Task: estimate the DFT-PBEsol result for TaNbPd6 [P-6m2].
Answer: density of states within about 0.2 eV of the Fermi level 0.523 states/eV per atom

Q: What does r2SCAN+D3(BJ) give for monoclinic hafnium tantalum tin selenide HfTaSnSe6 [No. 8] (under 3 GPa pressure)?
A: The density of states within about 0.2 eV of the Fermi level is 0.221 states/eV per atom.

Q: What does DFT-PBEsol give for tetragonal intermetallic Co4NiAl3 [No. 99] (+3.38% [001]/[100] shear strain)?
A: The density of states within about 0.2 eV of the Fermi level is 0.592 states/eV per atom, the spin polarisation near the Fermi level is -26.31 %, the largest spin moment on one atom is 1.757 μB, the energy relative to the unstrained cell is 5.509 meV/atom and the shear stress is 4.464 GPa.

Q: What does DFT (r2SCAN) give for orthorhombic intermetallic Ru2Ni [No. 63]?
A: The density of states within about 0.2 eV of the Fermi level is 1.065 states/eV per atom, the shear modulus (Hill average) is 144.6 GPa, the Young's modulus (Hill average) is 372.7 GPa, the Poisson's ratio (Hill average) is 0.289, the longitudinal speed of sound in a polycrystal is 6.516 km/s and the transverse speed of sound in a polycrystal is 3.550 km/s.

Q: What does DFT (r2SCAN) give for Zr2NbB6 [R-3m] (on the lattice of NbW2B6)?
A: The density of states within about 0.2 eV of the Fermi level is 0.188 states/eV per atom.

Q: What does DFT (r2SCAN) give for cubic intermetallic CdIrNiGa [No. 216]?
A: The density of states within about 0.2 eV of the Fermi level is 0.490 states/eV per atom, the mean Fermi velocity is 5.090 10⁵ m/s, the elastic constant C11 is 170.0 GPa, the elastic constant C12 is 185.1 GPa and the elastic constant C44 is 40.33 GPa.

Q: What does DFT (r2SCAN) give for tetragonal intermetallic Ti2Ta5 [No. 139] (-2.4% equibiaxial strain in (100))?
A: The density of states within about 0.2 eV of the Fermi level is 1.576 states/eV per atom, the energy relative to the unstrained cell is 12.03 meV/atom and the mean in-plane stress, positive in tension is -4.114 GPa.

Task: estimate the r2SCAN+D3(BJ)-ATM result for tetragonal intermetallic CuIn5 [No. 123] (-3% equibiaxial strain in (100)).
Answer: density of states within about 0.2 eV of the Fermi level 0.417 states/eV per atom, energy relative to the unstrained cell 7.325 meV/atom and mean in-plane stress, positive in tension -2.017 GPa

Q: What does hybrid DFT (HSE06) give for cubic molybdenum germanide Mo3Ge [No. 221]?
A: The density of states within about 0.2 eV of the Fermi level is 0.519 states/eV per atom and the mean Fermi velocity is 6.302 10⁵ m/s.

Task: estimate the DFT-PBEsol result for orthorhombic intermetallic LuCo2In [No. 51].
Answer: density of states within about 0.2 eV of the Fermi level 1.292 states/eV per atom, spin polarisation near the Fermi level -55.67 % and largest spin moment on one atom 1.325 μB

Task: estimate the PBEsol+SOC result for Ni3In [Pm-3m] (+3.6% shear strain between [110] and [001]).
Answer: density of states within about 0.2 eV of the Fermi level 1.052 states/eV per atom, largest spin moment on one atom 0.248 μB and largest orbital moment on one atom, in size 0.021 μB

Task: estimate the DFT-PBEsol result for YPdHg [P-62m].
Answer: density of states within about 0.2 eV of the Fermi level 0.680 states/eV per atom

Q: What does DFT (r2SCAN) give for Nb4N5 [I4/m]?
A: The density of states within about 0.2 eV of the Fermi level is 0.200 states/eV per atom.

Task: estimate the v2-sregTM result for orthorhombic intermetallic TaNi2 [No. 65].
Answer: density of states within about 0.2 eV of the Fermi level 1.190 states/eV per atom

Task: estimate the DFT (LDA) result for cubic intermetallic TiMnFePt [No. 216].
Answer: density of states within about 0.2 eV of the Fermi level 0.546 states/eV per atom, mean Fermi velocity 2.824 10⁵ m/s, spin polarisation near the Fermi level 27.62 % and largest spin moment on one atom 3.120 μB

Q: What does DFT (r2SCAN) give for trigonal intermetallic HfTaZr [No. 156] (remark: doubtful)?
A: The density of states within about 0.2 eV of the Fermi level is 1.036 states/eV per atom and the mean Fermi velocity is 3.246 10⁵ m/s.

Task: estimate the mTASK result for tetragonal manganese zinc tin nitride Mn6ZnSnN2 [No. 123].
Answer: density of states within about 0.2 eV of the Fermi level 0.438 states/eV per atom, spin polarisation near the Fermi level -4.54 % and largest spin moment on one atom 4.169 μB

Task: estimate the DFT (r2SCAN) result for monoclinic intermetallic CrRu2Pt6 [No. 12] (keeping the CrRu2Rh6 lattice).
Answer: density of states within about 0.2 eV of the Fermi level 1.057 states/eV per atom

Task: estimate the PBEsol+U+SOC result for orthorhombic intermetallic La2PtCuAl4 [No. 38].
Answer: density of states within about 0.2 eV of the Fermi level 0.393 states/eV per atom

Task: estimate the DFT (r2SCAN) result for tetragonal hafnium titanium bismuth antimonide Hf2Ti2BiSb [No. 107].
Answer: density of states within about 0.2 eV of the Fermi level 0.588 states/eV per atom

Task: estimate the optB88-vdW+U+SOC result for tetragonal intermetallic Gd2AgZn [No. 123] (-2% equibiaxial strain in (001)).
Answer: density of states within about 0.2 eV of the Fermi level 0.765 states/eV per atom, largest spin moment on one atom 6.988 μB and largest orbital moment on one atom, in size 0.007 μB

Task: estimate the DFT (r2SCAN) result for TaV7 [I4/mmm] (+4.5% shear strain between [001] and [100]).
Answer: density of states within about 0.2 eV of the Fermi level 1.669 states/eV per atom and shear stress 0.606 GPa

Task: estimate the hybrid DFT (HSE06) result for monoclinic Zr2NiGeSi [No. 12] (+2.4% equibiaxial strain in (001), other strain components zero).
Answer: density of states within about 0.2 eV of the Fermi level 0.409 states/eV per atom, energy relative to the unstrained cell 20.49 meV/atom and mean in-plane stress, positive in tension 7.943 GPa

Q: What does DFT-PBEsol give for tetragonal intermetallic Mo2Ag2CuAl3 [No. 99]?
A: The density of states within about 0.2 eV of the Fermi level is 0.517 states/eV per atom, the shear modulus (Hill average) is 60.97 GPa, the Young's modulus (Hill average) is 161.7 GPa, the elastic constant C11 is 205.3 GPa, the elastic constant C12 is 162.2 GPa and the elastic constant C13 is 109.0 GPa.

Q: What does DFT-PBEsol give for monoclinic ordered Si2.5Sn1.5C [No. 8] (under 10 GPa pressure)?
A: The density of states within about 0.2 eV of the Fermi level is 0.201 states/eV per atom.

Task: estimate the DFT-PBEsol result for tetragonal La3Mn2N3P2 [No. 139].
Answer: density of states within about 0.2 eV of the Fermi level 0.387 states/eV per atom, spin polarisation near the Fermi level -22.05 %, shear modulus (Hill average) 81.48 GPa, Young's modulus (Hill average) 209.3 GPa, elastic constant C11 256.8 GPa and elastic constant C12 120.7 GPa

Q: What does r2SCAN+rVV10 give for hexagonal lanthanum palladium antimonide La2PdSb2 [No. 194] (under 1.5 GPa pressure)?
A: The density of states within about 0.2 eV of the Fermi level is 0.181 states/eV per atom.

Q: What does rVV10 give for 6R-TaSe2 [R3m] (+1% biaxial strain in the (0001) plane)?
A: The density of states within about 0.2 eV of the Fermi level is 0.678 states/eV per atom, the energy relative to the unstrained cell is 2.370 meV/atom and the mean in-plane stress, positive in tension is 1.652 GPa.

Task: estimate the DFT (r2SCAN) result for monoclinic intermetallic OsRuRh8 [No. 10] (-1% equibiaxial strain in (100)) (remark: doubtful: the average over energy may be far from the value at the Fermi level itself, and can even change the other way).
Answer: density of states within about 0.2 eV of the Fermi level 1.117 states/eV per atom

Task: estimate the MS0 result for cubic hafnium niobium nitride Hf3NbN [No. 221].
Answer: density of states within about 0.2 eV of the Fermi level 0.531 states/eV per atom

Q: What does HSE06+D3(BJ) give for Ge3S4Te2 [P3m1] (+0.5% biaxial strain in the (0001) plane)?
A: The density of states within about 0.2 eV of the Fermi level is 0.382 states/eV per atom.

Q: What does DFT (LDA) give for tetragonal intermetallic BaMg2LaNi [No. 123]?
A: The density of states within about 0.2 eV of the Fermi level is 0.658 states/eV per atom.